Calculated properties

| Formula | Symmetry | Case | Theory | Remark | Result |
|---|---|---|---|---|---|
| Ti7Sr2O16 | R-3, No. 148 | - | r²SCAN | - | ⟨ħω_LO⟩ 75 meV |
| BiZnBa2P | P2_1/m, No. 11 | p-type conduction | r2SCAN with spin–orbit coupling | The undoped crystal's own electrons and holes change the coefficient by 10 μV/K or more up to 10¹⁸ per cm³ at 600 K and up to 10¹⁹ at 900 K, and the second set's often at heavier doping and lower temperature too. Those values hang on the gap, and on giving electrons and holes the same relaxation time. r2SCAN usually makes a gap too narrow. HSE06 gives these bands a gap of 0.64 eV | thermoelectric power (TEP) at 600 K with doping of 1e+18 per cubic centimetre 300 μV K⁻¹; thermoelectric power (TEP) at 600 K with doping of 1e+19 per cubic centimetre 264 μV K⁻¹; thermoelectric power (TEP) at 600 K with doping of 1e+20 per cubic centimetre 114 μV K⁻¹ |
| Ta2Sr3Li6O11 | Pmma, No. 51 | at 300 K | r²SCAN | - | percentage ratio of third-order to harmonic forces under classical thermal sampling 18; 100 × τ_4ph⁻¹/τ_total⁻¹ for heat-carrying modes 7; percentage contribution of tunneling to thermal conductivity 24 |
| ZnCaSrAsP | Cmc2_1, No. 36 | at 600 K | r²SCAN | - | percentage ratio of third-order to harmonic forces under classical thermal sampling 25; 100 × τ_4ph⁻¹/τ_total⁻¹ for heat-carrying modes 14; percentage contribution of tunneling to thermal conductivity 17 |
| orthorhombic perovskite InBiO3 | Pna2_1, No. 33 | - | r²SCAN | - | clamped-ion dielectric permittivity ε(∞) 5.44; ε_ionic 39.2; index of refraction 2.33; n_max − n_min 0.092; reflectivity below the band gap 0.160; αe 10.1 Å³ per formula unit |
| NiC4N6 | P4_2/mnm, No. 136 | - | r²SCAN | - | vibrational free energy F_vib at T = 50 K 123 meV/atom; vibrational free energy F_vib at T = 100 K 121 meV/atom; vibrational free energy F_vib at T = 200 K 112 meV/atom; vibrational free energy F_vib at T = 298 K 97 meV/atom; vibrational free energy F_vib at T = 600 K 22 meV/atom; vibrational free energy F_vib at T = 1000 K -126 meV/atom |
| CrSmS3 | Pnma, No. 62 | at 300 K | r²SCAN | - | phononic part of the thermal conductivity for heat flow along the crystallographic a axis 2.8 W/m-K; phonon thermal conductivity along b 7.1 W/m-K; lattice part of the thermal conductivity along c 3.4 W/m-K |
| In4NiLa | Cmcm, No. 63 | - | r²SCAN | - | highest phonon frequency ω_max 217 1/cm; ⟨ωph⟩ 111 1/cm; Debye temperature from the mean phonon frequency 214 K; maximum phonon gap width Δω_max 13 1/cm; zero-point energy 20.7 meV/atom; specific heat capacity at constant volume cV (T = 298 K) 0.222 J g⁻¹ K⁻¹ |